With rev-vdW-DF2, we obtain for atomic Si on Si-precovered Ru(0001) (15.7 Si/nm²) (A = 1.02 nm²) (remark: the layer is metastable) a net Bader charge on the adsorbate of 0.34 e, a work function change on adsorption of -0.16 eV and a highest harmonic wavenumber of the adsorbate of 295 cm-1.
With HSE06, we obtain for Zn and Ta co-doped wurtzite GaN (8.33% and 4.17% of cation sites, respectively) (no applied stress, one SQS realization with cell contents Ga42Zn4Ta2N48, uniformly poled (one domain)) (remark: not checked against measurements) a piezoelectric constant e33 of 0.83 C/m², a piezoelectric constant e31 of -0.39 C/m², a piezoelectric constant e15 of -0.27 C/m² and a piezoelectric constant e31,f of a clamped film of -0.62 C/m².
Calculations on an isolated [110] nanowire with a diameter of 0.62 nm, made of cobalt disilicide (Fm-3m) (longitudinal transport at 300 K, one 9-atom Co3Si6 unit per period) with r2SCAN (remark: not checked against measurements; magnetic here, unlike the bulk, perhaps spuriously; functionals differ widely on its moments; another spin state competes; the k-mesh may miscount a channel) yield a ballistic conductance of 3.07 G₀, a ballistic conductance per cross-sectional area of 0.793 ×10¹⁵ S/m², a ratio to the bulk's ballistic conductance per area of 0.993, a ratio to the bulk's conductivity (at the same constant relaxation time) of 0.701 and a share of the ballistic conductance in the majority spin channel of 68 %.
Calculations on the hcp Ru(0001) / B20 CoSi(001) junction (lower crystal first, 15:5 ratio of surface cells, max. strain 1.2%, 3° between close-packed directions of adjacent crystals) with r2SCAN (remark: an idealized interface) yield a net Bader charge per area of the lower Ru of -1.5 e/nm² and a net Bader charge per area of the upper CoSi of 1.5 e/nm².
With rev-vdW-DF2, we obtain for BHCl2* → BCl2* + H* on Mo(110) (remark: this method missed its lab check) an activation barrier from the adsorbed reactant of 0.47 eV and an energy of the transition state relative to the gas-phase reactant of -1.93 eV.
With r2SCAN, we obtain for interstitial Ti in HfO2 (Pca21) (remark: the spin is unsure; a lower state may be missing) a local moment on the Ti atom (charge +3, in its PAW sphere) of 0.69 μB, a local moment on the Ti atom (charge +2, in its PAW sphere) of 1.28 μB and a local moment on the Ti atom (charge +1, in its PAW sphere) of 0.67 μB.
Calculations on the gas-phase dissociative electron attachment e⁻ + Sn(OH)(acac) → Sn(OH) + acac⁻ (acac: acetylacetonato) with r2SCAN-D4//ωB97X-D3(BJ) (remark: not checked against measurements) yield a thermochemical threshold energy at 0 K of 1.18 eV.
Calculations on the reaction [C6H5S]* + Mo(CO)6 → [C6H5S]Mo(CO)5* + CO at a full inhibitor layer of benzenethiol (bound by PhSH + OH* → C6H5S* + H2O; 2.7 per nm²), less one molecule per cell, on amorphous Al2O3 with 7.2 OH per 100 Å² of surface (supercell area of 1.11 nm²) with rev-vdW-DF2//r2SCAN+rVV10 (remark: not checked against measurements; one patch of a glass that a learned potential made; the slab has a lower form) yield a transition-state energy (relative to the separated reactants) of 0.48 eV, an activation barrier (from the adsorbed state) of 1.05 eV, a reaction energy (from the separated reactants to the adsorbed products) of -0.12 eV and a reaction energy (from the separated reactants to the separated products) of 0.03 eV.
With rev-vdW-DF2 on r2SCAN+rVV10 geometries, we obtain for the reaction Si-O + NH3 → Si-NH2 + H-O of one molecule with one Si-O bond in BPSG (Si28B6P4O75 model, Si:B:P = 14:3:2) (attack on Si bonded to 4 O, cleaving one typical 1.61 Å bond to O that bridges 2 Si at 139°) (remark: not checked against measurements; the glass is a bond-switching model) an energy of the molecule beside the bond before it reacts (relative to the free gas and the empty glass) of -0.47 eV.
With rev-vdW-DF2, we obtain for the CH3CH(O)CH2NC* → CH2CH(O)CH2NC* + H* step on the Ni-terminated δ-Ni2Si(100) slab (axes b < a < c) a C-H distance in the transition state (breaking bond) of 1.70 Å, a magnitude of the transition state's imaginary frequency (rigid slab) of 782 cm-1, a net Bader charge on the adsorbate in the transition state of -1.04 e and a zero-point correction to the forward barrier of -0.14 eV.
Calculations on the model's 6 Ga atoms bonded to two As and two O in the In0.5Ga0.5As in a stack of Al2O3 on cation-terminated In0.5Ga0.5As(001) with PBEsol on HSE06 geometries (remark: atoms' shifts narrowly missed their lab check; one small model of the interface; the alloy is an ordered stand-in) yield a mean initial-state Ga 2p binding-energy shift (relative to the mean line inside the In0.5Ga0.5As) of -0.46 eV, a lowest initial-state Ga 2p binding-energy shift (relative to the mean line inside the In0.5Ga0.5As) of -1.00 eV and a highest initial-state Ga 2p binding-energy shift (relative to the mean line inside the In0.5Ga0.5As) of -0.07 eV.
Calculations on a N_i center in rhombohedral yttrium oxyfluoride (R-3m) (growth conditions chosen to minimise the dopant's formation energy, N chemical potential -1.03 eV referenced to the element) with r2SCAN with HSE06 band edges (remark: a lower state may be missing; the guest may have taken a host atom's site; not checked against measurements) yield a formation energy with Fermi level at valence band top (charge -3) of 16.53 eV.
With rev-vdW-DF2, we obtain for the reaction Ru(EtCp)2* → Ru(cyclo[C(CHCH3)CHCHCHCH])(EtCp)* + H* on Ru/Si-terminated CsCl-type RuSi(110) (remark: this method puts whole depositions too far uphill) a reaction energy (each species adsorbed separately) of 0.26 eV.
With B2GP-PLYP-D3(BJ)//ωB97X-D3(BJ), we obtain for the gas-phase dissociative electron attachment e⁻ + TaF4(NHMe) → TaF4 + NHMe⁻ (remark: not checked against measurements) a thermochemical threshold energy at 0 K of 3.76 eV.
Calculations on the reaction [C2H3O2]* + Hf(NMe2)4 → NMe2* + [C2H3O2]Hf(NMe2)3 (Hf(NMe2)4 = tetrakis(dimethylamido)hafnium) at a full inhibitor layer of acetic acid (bound by AcOH + OH* → C2H3O2* + H2O; 0.7 per nm²) on methylated amorphous SiO2 (a model of SiOCH), with 2.8 Si-CH3 and 1.4 OH per nm² (1.45 nm² cell) with HSE06-D3(BJ)//r2SCAN+rVV10 (remark: not checked against measurements; one patch of a glass that a learned potential made; the slab may have a lower form) yield a reaction energy (from the separated reactants to the separated products) of -0.82 eV.
With ωB97M-V without VV10//ωB97X-D3(BJ), we obtain for gaseous GeCl3(OiPr) (name: trichloro(isopropoxy)germane) (remark: not checked against measurements) a mean static electronic polarizability of 16.6 Å³.
Calculations on Ge-substituted GaN (P63mc, Ga-site dopant fraction 2.78%, dopant concentration 1.2×10²¹ cm⁻³) (neutral dopants arranged periodically, fixed undoped r2SCAN cell, without spin-orbit interaction) with LAK on r2SCAN geometries (remark: the same calculation in HSE06 missed its lab check) yield a theoretical change in the band gap (undoped host with as many electrons in jellium) of -0.022 eV, a rise of the absorption edge (undoped host with as many electrons in jellium) of 1.471 eV, an optical effective mass (undoped host with as many electrons in jellium) of 0.459 m_e and a unscreened plasma energy (undoped host with as many electrons in jellium) of 1.91 eV.
With RPBE//rev-vdW-DF2, we obtain for F loss from SiClF3* to give SiClF2* and F* on the Si-terminated (10-11) facet of hexagonal-phase MoSi2 (remark: the reactant is unbound in this method, so this means little) an activation barrier from the adsorbed reactant of 1.15 eV.
With r2SCAN, we obtain for Ni on Zn's site in wurtzite ZnO (P63mc) (in its lowest form at each charge) (remark: not checked against measurements) a lowest principal value of the elastic dipole (positive if it expands the crystal) (charge +1, Fermi level at the valence band top) of 0.0 eV, a middle principal value of the elastic dipole (positive if it expands the crystal) (charge +1, Fermi level at the valence band top) of 0.7 eV and a highest principal value of the elastic dipole (positive if it expands the crystal) (charge +1, Fermi level at the valence band top) of 0.7 eV.
Experimentally, VSi2 (P6222) has a work function of 3.2 eV (298 K). With r2SCAN+rVV10//rev-vdW-DF2, we obtain for the (10-10) vanadium disilicide surface (P6222) (outer planes as cut: Si/V2/Si/Si2 at depths of 0.0/0.7/1.4/2.0 Å) (remark: not checked against measurements) a work function of 4.37 eV.
Calculations on the reaction dmap* → CH3CHCH2N(CH3)CH3* + O* on Al-terminated θ-CuAl2(001) (dmap: 1-dimethylamino-2-propoxide) with RPBE//rev-vdW-DF2 (remark: a structure isn't fully relaxed) yield an activation barrier from the adsorbed reactant of 1.02 eV.
Calculations on In–O bond cleavage in In(OH)F(H2O)-OIn(OH)2(H2O) (a cluster model of In2O3) by HF2⁻ in aqueous solution (3 additional explicit water molecules, 1 M etchant, pathway in which the metal first binds the incoming group) with ωB97M-V/SMD//B3LYP-D4 (remark: this method missed its lab check; in ωB97M-V/SMD it lies below a neighboring minimum, so is no barrier from that side; includes the metal's uptake of water; the metal may hold too few waters; forms with a further bridge, which can be much lower, were left out) yield a Gibbs energy of the second transition state relative to the separated reactants (In-O breaks, 25 °C) of -46.3 kJ/mol.
Calculations on NbCl5(ads) on clean Ir(111) (adsorbed as the whole molecule, 0.98 per square nanometre) with rev-vdW-DF2 yield a shortest bond from adsorbate Nb to surface Ir of 2.50 Å.
With B2GP-PLYP-D3(BJ)//ωB97X-D3(BJ), we obtain for the gas-phase dissociative electron attachment e⁻ + Sn(O)Me → SnO⁻ + CH3 (remark: not checked against measurements) a thermochemical threshold energy at 0 K of -0.38 eV.
Calculations on Ba on Si's site in 4H-SiC (P63mc) (on the 2a site with 4 C neighbours at a mean 1.88 Å) with DD-RSH-CAM yield a distance from the Ba atom to its nearest neighbour, C (charge -1) of 2.39 Å, a displacement of the Ba atom from the lattice site (charge -1) of 0.15 Å, a distance from the Ba atom to its nearest neighbour, C (charge -2) of 2.41 Å and a displacement of the Ba atom from the lattice site (charge -2) of 0.07 Å.
Calculations on a Ga atom (neighbours O at 1.87, 1.89, 1.93 and 1.94 Å; H at 1.81 Å; nearest metal In at 3.02 Å; 1.81 Å from the defect) at interstitial H (charge -1; as H on metal; nearest metals Ga at 1.8 Å, In at 1.8 Å, Zn at 2.5 Å, In at 2.8 Å and Ga at 2.8 Å) in In-Ga-Zn oxide (amorphous, 4:2:3 metal atomic ratio) with r2SCAN (remark: such values missed their lab check; a learned potential made the glass; usually not the lowest form at this charge) yield a quadrupole coupling C_Q of ⁷¹Ga of -12.1 MHz and a field-gradient asymmetry η of 0.39.
With PBEsol, we obtain for gallium arsenide (F-43m) (under (001)[100] shear, all other stress components relaxed) a true shear stress (at 1.4% shear strain) of 0.78 GPa, a true shear stress (at 3.5% shear strain) of 1.92 GPa, a true shear stress (at 7% shear strain) of 3.80 GPa, a true shear stress (at 10.5% shear strain) of 5.60 GPa, a true shear stress (at 14% shear strain) of 7.31 GPa and a true shear stress (at 17.5% shear strain) of 8.60 GPa.
With PBE0-D3(BJ)//ωB97X-D3(BJ), we obtain for the product complex of the gas-phase ligand exchange ZnCl2 + AlH(CH3)2 → ZnHCl + Al(CH3)2Cl (singlet) (remark: not checked against measurements) an enthalpy at 298 K relative to the separated reactants of -172.1 kJ/mol.
With PBE0-D3(BJ)//ωB97X-D3(BJ), we obtain for gaseous Rh(SiH3)(CO)4 (name: tetracarbonyl(silyl)rhodium) (remark: not checked against measurements) a vertical ionization energy of 8.96 eV, an adiabatic ionization energy of 8.01 eV, an adiabatic electron affinity of 1.08 eV and an anion vertical detachment energy of 2.02 eV.
With ωB97M-V/SMD//B3LYP-D4, we obtain for the second transition state in the aqueous oxidation of the Ge-Si bond of Ge(SiH3)(OH)2-SiH3 (a cluster model of SiGe) by H2O2 with HF (3 further explicit waters, etchant at 1 mol/L, its parts already together, multistep oxidation; at this point: Si-F forms and Ge-F breaks) a Ge-Si Wiberg bond order (bond to the leaving group) of 0.94, an intrinsic atomic orbital charge on the central Ge of 0.82 e and an intrinsic atomic orbital charge on the leaving Si of 0.53 e.
Calculations on the dissociative attachment process e + TaCl5(NH3) → Cl⁻ + TaCl4(NH3) in the gas phase with ωB97M-V//ωB97X-D3(BJ) (remark: not checked against measurements) yield a thermochemical threshold energy at 0 K of 0.05 eV.
With LC-ωPBE-D3(BJ)/SMD//B3LYP-D4, we obtain for the aqueous oxidation of the Si-H bond of Si(NH2)3-H (a cluster model of hydrogen-rich nitride or polysilazane) by H2O2 (3 further explicit waters, etchant at 1 mol/L, multistep oxidation) (remark: this method missed its lab check) a Gibbs energy of the reactant complex relative to the separated reactants (25 °C) of 11.8 kJ/mol, a Gibbs energy of the first intermediate relative to the separated reactants (adduct, 25 °C) of -12.9 kJ/mol, a Gibbs energy of the second transition state relative to the separated reactants (H transfer, 25 °C) of 1.2 kJ/mol, a Gibbs energy of the second intermediate relative to the separated reactants (adduct, 25 °C) of -4.4 kJ/mol, a Gibbs energy of the third transition state relative to the separated reactants (Si-O forms, 25 °C) of 51.9 kJ/mol and a Gibbs energy of the third intermediate relative to the separated reactants (adduct, 25 °C) of 46.2 kJ/mol.